r2SCAN meta-GGA run on triclinic Pd8Mn [P-1] finished: density = 11.20 g/cm³, energy above competing phases = 17 meV/atom, cohesive energy = 4.17 eV/atom, states at Fermi level = 1.10 per eV per atom
r²SCAN+rVV10 run on rhombohedral Co6Ni3S8 [R3m] finished: density = 5.56 g/cm³, cohesive energy = 4.54 eV/atom, states at Fermi level = 0.394 per eV per atom
r2SCAN meta-GGA run on hexagonal Mo2MgCuN3 [P-6m2] finished: density = 7.07 g/cm³, energy above competing phases = 207 meV/atom, cohesive energy = 5.02 eV/atom, states at Fermi level = 0.39 per eV per atom
r2SCAN meta-GGA run on orthorhombic Ta2Zr3Nd [Cmcm] finished: density = 9.37 g/cm³, energy above competing phases = 75 meV/atom, states at Fermi level = 1.06 per eV per atom
r2SCAN meta-GGA run on trigonal AlCaGe3 [P-3m1] finished: density = 4.17 g/cm³, energy above competing phases = 40 meV/atom, cohesive energy = 3.83 eV/atom, states at Fermi level = 0.05 per eV per atom
r2SCAN meta-GGA run on SrCuO [P-6m2] finished: density = 4.85 g/cm³, energy above competing phases = 366 meV/atom, cohesive energy = 4.46 eV/atom, states at Fermi level = 0.08 per eV per atom
r2SCAN meta-GGA run on monoclinic V3BaNS4 [Pm] finished: density = 4.09 g/cm³, energy above competing phases = 130 meV/atom, cohesive energy = 5.05 eV/atom, states at Fermi level = 0.21 per eV per atom
r²SCAN+D4 run on GeSb4Se4 [P-3m1] finished: density = 5.78 g/cm³, energy above competing phases = 43 meV/atom, states at Fermi level = 0.08 per eV per atom
r²SCAN+rVV10 run on triclinic RhCoFeSbAs4 [P1] finished: density = 8.00 g/cm³, energy above competing phases = 67 meV/atom, cohesive energy = 4.15 eV/atom, states at Fermi level = 0.11 per eV per atom
r2SCAN meta-GGA run on orthorhombic GaMnB [Cmcm] finished: density = 6.53 g/cm³, energy above competing phases = 65 meV/atom, cohesive energy = 4.33 eV/atom, states at Fermi level = 0.34 per eV per atom
r²SCAN+rVV10 run on orthorhombic Nb2TaMgS6 [C2221], spin-paired calculation finished: density = 5.21 g/cm³, cohesive energy = 5.63 eV/atom, states at Fermi level = 0.339 per eV per atom
r2SCAN meta-GGA run on trigonal TiLi2F6 [P-31c] finished: density = 1.66 g/cm³, energy above competing phases = 92 meV/atom, cohesive energy = 4.87 eV/atom
r²SCAN+U run on tetragonal Co3ZnO4 [I-42m] finished: density = 5.35 g/cm³, energy above competing phases = 10 meV/atom
r2SCAN meta-GGA run on Nb2Rh2B3 [Pnma] finished: density = 8.71 g/cm³, energy above competing phases = 144 meV/atom, cohesive energy = 6.59 eV/atom, states at Fermi level = 0.43 per eV per atom
r2SCAN meta-GGA run on Cd2Zn3O5 [Cmc21] finished: density = 6.69 g/cm³, energy above competing phases = 20 meV/atom, cohesive energy = 3.54 eV/atom
r2SCAN meta-GGA run on orthorhombic Sc3Be2O2N3 [Cmc21] finished: density = 3.84 g/cm³, energy above competing phases = 89 meV/atom, cohesive energy = 6.38 eV/atom